With harmonic transition-state theory on optB88-vdW//rev-vdW-DF2, we obtain for CH3* → CH2* + H* on CH3-precovered Mo(110) (7.1 CH3/nm²) (surface cell area 1.12 nm²) (remark: the same calculation in rev-vdW-DF2 missed its lab check on clean surfaces' barriers) a log10(k_1/s⁻¹), forward step, T = 200 °C of 7.5, a log10(k_1/s⁻¹), forward step, T = 300 °C of 8.5 and a log10(k_1/s⁻¹), forward step, T = 400 °C of 9.2.

Calculations on the decomposition of the OH adsorbate to H and O adatoms on ruthenium (0001) with harmonic transition-state theory on rev-vdW-DF2 (remark: this method missed its lab check on barriers) yield a log10(k_1/s⁻¹), forward step, T = 200 °C of 4.6, a log10(k_1/s⁻¹), forward step, T = 300 °C of 6.1, a log10(k_1/s⁻¹), forward step, T = 400 °C of 7.1 and a log₁₀(k_−1/s⁻¹), reverse step, per site with θ = 1 for each reacting adsorbate, T = 300 °C of -0.7.

Calculations on the reaction Al(CH3)* → Al* + CH3* on Rh(211) with harmonic transition-state theory on r2SCAN+rVV10//rev-vdW-DF2 (remark: the same calculation in rev-vdW-DF2 missed its lab check on barriers; the slab's lower magnetic state isn't used) yield a log10(k_1/s⁻¹), forward step, T = 200 °C of 8.1, a log10(k_1/s⁻¹), forward step, T = 300 °C of 8.7, a log10(k_1/s⁻¹), forward step, T = 400 °C of 9.2 and a log₁₀(k_−1/s⁻¹), reverse step, per site with θ = 1 for each reacting adsorbate, T = 300 °C of 8.4.

With harmonic transition-state theory on rev-vdW-DF2, we obtain for IrO(CH2CHCHCH2)(ads) → IrO(ads) + CH2CHCHCH2(ads) on Ir(111) (remark: this method missed its lab check on barriers) a log10(k_1/s⁻¹), forward step, T = 200 °C of 8.4, a log10(k_1/s⁻¹), forward step, T = 300 °C of 9.2, a log10(k_1/s⁻¹), forward step, T = 400 °C of 9.8 and a log₁₀(k_−1/s⁻¹), reverse step, per site with θ = 1 for each reacting adsorbate, T = 300 °C of 4.1.